compound & space group & case & method & remark & result \\
\hline
Si2 Ta1 & P6222 & free-standing (10-11) slab, 0.43 nm thick,, 11 atomic layers, both faces Si-terminated and cut 0.67 Å above the next Si layer, 300 K, current along [1-210] & r2SCAN & not checked against measurements; magnetic here, unlike the bulk, perhaps spuriously; functionals differ widely on its moments; very sensitive to the Fermi level & width-normalized ballistic conductance 1.18 G₀/nm; ballistic conductance per unit cross-sectional area 0.213 ×10¹⁵ S/m²; ballistic G/A as a fraction of the bulk value 0.572; ratio of electrical conductivity to that of the bulk for a common constant relaxation time 0.339; percentage of ballistic conductance carried by majority-spin electrons 48 % \\
N1 Zr1 & Fm-3m & free-standing (110) slab, 1.13 nm thick,, 7 atomic layers, 300 K, current along [001] & r2SCAN & not checked against measurements; magnetic here, unlike the bulk, perhaps spuriously & G_ball/W (ΔEF = -0.2 eV) 10.0 G₀/nm; G_ball/W (ΔEF = -0.1 eV) 11.0 G₀/nm; G_ball/W (ΔEF = +0.1 eV) 12.4 G₀/nm; G_ball/W (ΔEF = +0.2 eV) 13.1 G₀/nm \\
N1 Ta2 & P-3m1 & free-standing (01-11) slab, 0.7 nm thick,, 9 atomic layers, both faces Ta-terminated and cut 0.18 Å above the next N layer, 300 K, current along [2-1-10] & PBEsol + non-self-consistent spin-orbit coupling on rescaled r2SCAN geometries & not checked against measurements & G_ball/W (ΔEF = -0.2 eV) 3.82 G₀/nm; G_ball/W (ΔEF = -0.1 eV) 4.06 G₀/nm; G_ball/W (ΔEF = +0.1 eV) 3.69 G₀/nm; G_ball/W (ΔEF = +0.2 eV) 3.46 G₀/nm \\
N1 Ta1 & P-6m2 & free-standing (0001) slab, 1.3 nm thick,, 9 atomic layers, both faces Ta-terminated, with 6.7 H atoms/nm² adsorbed in an ordered layer on the top face, 300 K, current along [1-100] & PBEsol + non-self-consistent spin-orbit coupling on rescaled r2SCAN geometries & not checked against measurements; a slightly lower magnetic state may exist & G_ball/W (ΔEF = -0.2 eV) 5.88 G₀/nm; G_ball/W (ΔEF = -0.1 eV) 5.38 G₀/nm; G_ball/W (ΔEF = +0.1 eV) 4.52 G₀/nm; G_ball/W (ΔEF = +0.2 eV) 4.44 G₀/nm \\
Pt & Fm-3m & free-standing (111) slab, 0.68 nm thick,, 3 atomic layers, with 7.5 N atoms/nm² adsorbed in an ordered layer on the top face, 300 K, current along [1-21] & RPBE on rescaled PBEsol geometries & not checked against measurements & width-normalized ballistic conductance 8.95 G₀/nm; ballistic conductance per unit cross-sectional area 1.00 ×10¹⁵ S/m²; ballistic G/A as a fraction of the bulk value 0.491; ratio of electrical conductivity to that of the bulk for a common constant relaxation time 0.333; ballistic conductance relative to the clean film along the same crystal direction 0.585 \\
Hf1 N1 & Fm-3m & free-standing (100) slab, 0.23 nm thick,, 1 atomic layer, 300 K, current along [011] & PBEsol on rescaled r2SCAN geometries & not checked against measurements; functionals differ widely on its moments & width-normalized ballistic conductance 4.27 G₀/nm; ballistic conductance per unit cross-sectional area 1.47 ×10¹⁵ S/m²; ballistic G/A as a fraction of the bulk value 1.26; ratio of electrical conductivity to that of the bulk for a common constant relaxation time 0.672 \\
Ni & Fm-3m & free-standing 0.49 nm thick (110) film, 4 atomic layers, 300 K, current along [001] & RPBE on rescaled PBEsol geometries & not checked against measurements & G_ball/W (ΔEF = -0.2 eV) 8.73 G₀/nm; G_ball/W (ΔEF = -0.1 eV) 8.13 G₀/nm; G_ball/W (ΔEF = +0.1 eV) 9.19 G₀/nm; G_ball/W (ΔEF = +0.2 eV) 8.99 G₀/nm \\
Os1 Si1 & Pm-3m & free-standing (110) slab, 3.95 nm thick,, 19 atomic layers, 300 K, current along [001] & r2SCAN & not checked against measurements & G_ball/W (ΔEF = -0.2 eV) 25.1 G₀/nm; G_ball/W (ΔEF = -0.1 eV) 23.9 G₀/nm; G_ball/W (ΔEF = +0.1 eV) 23.1 G₀/nm; G_ball/W (ΔEF = +0.2 eV) 24.0 G₀/nm \\
Si2 W1 & I4/mmm & free-standing (110) slab, 4.09 nm thick,, 18 atomic layers, 300 K, current along [1-1-1] & PBEsol on rescaled r2SCAN geometries & not checked against measurements & width-normalized ballistic conductance 12.8 G₀/nm; ballistic conductance per unit cross-sectional area 0.242 ×10¹⁵ S/m²; ballistic G/A as a fraction of the bulk value 1.44; ratio of electrical conductivity to that of the bulk for a common constant relaxation time 0.895 \\
Al1 Sc1 & Pm-3m & free-standing (110) slab, 1.43 nm thick,, 6 atomic layers, 300 K, current along [1-10] & r2SCAN & not checked against measurements & width-normalized ballistic conductance 6.57 G₀/nm; ballistic conductance per unit cross-sectional area 0.356 ×10¹⁵ S/m²; ballistic G/A as a fraction of the bulk value 0.920; ratio of electrical conductivity to that of the bulk for a common constant relaxation time 0.730 \\
Al1 Os1 & Pm-3m & free-standing (110) slab, 0.85 nm thick,, 4 atomic layers, 300 K, current along [1-10] & RPBE on rescaled r2SCAN geometries & not checked against measurements & width-normalized ballistic conductance 10.7 G₀/nm; ballistic conductance per unit cross-sectional area 0.963 ×10¹⁵ S/m²; ballistic G/A as a fraction of the bulk value 0.722; ratio of electrical conductivity to that of the bulk for a common constant relaxation time 0.537 \\
Mo & Im-3m & free-standing 1.18 nm thick (111) film, 13 atomic layers, with 5.8 Cl atoms/nm² adsorbed in an ordered layer on the top face, 300 K, current along [1-21] & PBEsol on rescaled r2SCAN geometries & not checked against measurements & width-normalized ballistic conductance 6.80 G₀/nm; ballistic conductance per unit cross-sectional area 0.448 ×10¹⁵ S/m²; ballistic G/A as a fraction of the bulk value 0.351; ratio of electrical conductivity to that of the bulk for a common constant relaxation time 0.117; ballistic conductance relative to the clean film along the same crystal direction 0.885 \\
Pt2Al3 & P-3m1 & free-standing 0.63 nm thick (01-12) film, 9 atomic layers, 300 K, current along [2-1-10] & PBEsol on rescaled r2SCAN geometries & not checked against measurements & G_ball/W (ΔEF = -0.2 eV) 4.75 G₀/nm; G_ball/W (ΔEF = -0.1 eV) 4.80 G₀/nm; G_ball/W (ΔEF = +0.1 eV) 3.94 G₀/nm; G_ball/W (ΔEF = +0.2 eV) 3.59 G₀/nm \\
Al3 Hf1 & I4/mmm & free-standing (101) slab, 1.88 nm thick,, D022 structure, 21 atomic layers, both faces Al-terminated and cut 0.90 Å above the next Al layer, 300 K, current along [1-1-1] & r2SCAN & not checked against measurements; partly reconstructed from the ideal cut & G_ball/W (ΔEF = -0.2 eV) 10.6 G₀/nm; G_ball/W (ΔEF = -0.1 eV) 10.0 G₀/nm; G_ball/W (ΔEF = +0.1 eV) 8.27 G₀/nm; G_ball/W (ΔEF = +0.2 eV) 7.69 G₀/nm \\
Al1 Cu3 & Pmmn & free-standing (010) slab, 0.64 nm thick,, with the a axis shorter than b, 5 atomic layers, both faces Al/Cu-terminated, 300 K, current along [100] & RPBE on rescaled r2SCAN geometries & not checked against measurements & width-normalized ballistic conductance 9.39 G₀/nm; ballistic conductance per unit cross-sectional area 1.11 ×10¹⁵ S/m²; ballistic G/A as a fraction of the bulk value 1.09; ratio of electrical conductivity to that of the bulk for a common constant relaxation time 0.913 \\
Cu & Fm-3m & free-standing (110) slab, 1.14 nm thick,, 9 atomic layers, with 5.5 O atoms/nm² adsorbed in an ordered layer on the top face, 300 K, current along [001] & RPBE on rescaled r2SCAN geometries & not checked against measurements & width-normalized ballistic conductance 9.17 G₀/nm; ballistic conductance per unit cross-sectional area 0.608 ×10¹⁵ S/m²; ballistic G/A as a fraction of the bulk value 0.578; ratio of electrical conductivity to that of the bulk for a common constant relaxation time 0.325; ballistic conductance relative to the clean film along the same crystal direction 0.680 \\
Al3 Ru2 & I4/mmm & free-standing (101) slab, 0.66 nm thick,, 11 atomic layers, both faces Al-terminated and cut 0.58 Å above the next Al layer, 300 K, current along [1-1-1] & RPBE on rescaled r2SCAN geometries & not checked against measurements & G_ball/W (ΔEF = -0.2 eV) 3.66 G₀/nm; G_ball/W (ΔEF = -0.1 eV) 3.46 G₀/nm; G_ball/W (ΔEF = +0.1 eV) 2.92 G₀/nm; G_ball/W (ΔEF = +0.2 eV) 2.75 G₀/nm \\
Os2Al3 & I4/mmm & free-standing 1.27 nm thick (101) film, 21 atomic layers, both faces Al-terminated and cut 0.59 Å above the next Al layer, 300 K, current along [1-1-1] & PBEsol on rescaled r2SCAN geometries & not checked against measurements; functionals differ widely on its moments & width-normalized ballistic conductance 4.90 G₀/nm; ballistic conductance per unit cross-sectional area 0.298 ×10¹⁵ S/m²; ballistic G/A as a fraction of the bulk value 0.961; ratio of electrical conductivity to that of the bulk for a common constant relaxation time 0.665; percentage of ballistic conductance carried by majority-spin electrons 47 % \\
N1 W2 & I41/amd & free-standing (001) slab, 0.79 nm thick,, 12 atomic layers, both faces W-terminated and cut 0.14 Å above the next N layer, 300 K, current along the less conductive in-plane <100> axis & RPBE on rescaled r2SCAN geometries & not checked against measurements & G_ball/W (ΔEF = -0.2 eV) 6.48 G₀/nm; G_ball/W (ΔEF = -0.1 eV) 6.41 G₀/nm; G_ball/W (ΔEF = +0.1 eV) 4.27 G₀/nm; G_ball/W (ΔEF = +0.2 eV) 4.88 G₀/nm \\
PdSi & Pnma & free-standing 1.68 nm thick (100) film, 24 atomic layers, both faces Si-terminated and cut 0.97 Å above the next Pd layer, 300 K, current along [010] & PBEsol on rescaled r2SCAN geometries & not checked against measurements & G_ball/W (ΔEF = -0.2 eV) 9.57 G₀/nm; G_ball/W (ΔEF = -0.1 eV) 8.87 G₀/nm; G_ball/W (ΔEF = +0.1 eV) 8.54 G₀/nm; G_ball/W (ΔEF = +0.2 eV) 8.58 G₀/nm \\
Nb1 P1 & I41md & free-standing (100) slab, 0.67 nm thick,, 4 atomic layers, with 2.6 H atoms/nm² adsorbed in an ordered layer on the top face, 300 K, current along [001] & r2SCAN & not checked against measurements & G_ball/W (ΔEF = -0.2 eV) 1.07 G₀/nm; G_ball/W (ΔEF = -0.1 eV) 1.93 G₀/nm; G_ball/W (ΔEF = +0.1 eV) 2.66 G₀/nm; G_ball/W (ΔEF = +0.2 eV) 1.92 G₀/nm \\
Pt2 Si1 & I4/mmm & free-standing (101) slab, 1.32 nm thick,, 12 atomic layers, both faces Pt-terminated and cut 0.82 Å above the next Si layer, 300 K, current along [1-1-1] & RPBE on rescaled r2SCAN geometries & not checked against measurements & G_ball/W (ΔEF = -0.2 eV) 6.38 G₀/nm; G_ball/W (ΔEF = -0.1 eV) 6.30 G₀/nm; G_ball/W (ΔEF = +0.1 eV) 9.46 G₀/nm; G_ball/W (ΔEF = +0.2 eV) 9.95 G₀/nm \\
Rh & Fm-3m & free-standing (111) slab, 3.95 nm thick,, 18 atomic layers, 300 K, current along [1-21] & RPBE on rescaled r2SCAN geometries & not checked against measurements; functionals differ widely on its moments & width-normalized ballistic conductance 89.9 G₀/nm; ballistic conductance per unit cross-sectional area 1.74 ×10¹⁵ S/m²; ballistic G/A as a fraction of the bulk value 0.771; ratio of electrical conductivity to that of the bulk for a common constant relaxation time 0.660 \\
C1 Ta1 & Fm-3m & free-standing (111) slab, 1.16 nm thick,, 9 atomic layers, both faces Ta-terminated, 300 K, current along [10-1] & PBEsol + non-self-consistent spin-orbit coupling on rescaled r2SCAN geometries & not checked against measurements & width-normalized ballistic conductance 5.92 G₀/nm; ballistic conductance per unit cross-sectional area 0.397 ×10¹⁵ S/m²; ballistic G/A as a fraction of the bulk value 0.368; ratio of electrical conductivity to that of the bulk for a common constant relaxation time 0.143 \\